Simulation summary

A nanosheet of V₂O₅ (+1.5% uniaxial strain along a shortest lattice vector) was studied in DFT (PBE), where its E_strained − E_unstrained equals 1.183 meV per atom and its σ2D (uniaxial, tensile positive) equals 0.906 N/m.
Within GFN1-xTB (tight binding), Sn₇Si (P3m1) (+1.5% biaxial strain in the (0001) plane) is found to have an E_strained − E_unstrained of 5.351 meV per atom and an average in-plane stress (tensile positive) of 1.732 GPa.
Within DFT (PBEsol), 10H-SiC (P3m1) (+2.4% biaxial strain in the (0001) plane) is found to have an E_strained − E_unstrained of 21.01 meV per atom and an average in-plane stress (tensile positive) of 12.96 GPa.
NiMoP₂ (P3̄m1) (-1.6% biaxial strain in the (0001) plane) was studied in MACE-MPA-0 (machine-learned potential), where its E_strained − E_unstrained equals 5.176 meV per atom and its average in-plane stress (tensile positive) equals -3.933 GPa.
Within r2SCAN+rVV10, BiY₃O₄Se₂ (Amm2) (+0.5% biaxial strain in the (010) plane) is found to have an E_strained − E_unstrained of 0.351 meV per atom and an average in-plane stress (tensile positive) of 0.901 GPa.
SnPb₂SSe₂ (Immm) (+0.75% uniaxial strain along [100]) was studied in DFT (PBEsol), where its E_strained − E_unstrained equals 0.266 meV per atom and its uniaxial tensile stress (negative in compression) equals 0.443 GPa.
Within PET-OMat-S (machine-learned potential), GaCuSSe (Cc) (-0.75% biaxial strain in the (001) plane) is found to have an E_strained − E_unstrained of 0.558 meV per atom and an average in-plane stress (tensile positive) of -0.597 GPa.
Within PBE+D3(BJ), α-quartz SiO2 (P3221) (-1.5% biaxial strain in the (11-20) plane) is found to have an E_strained − E_unstrained of 1.956 meV per atom and an average in-plane stress (tensile positive) of -1.709 GPa.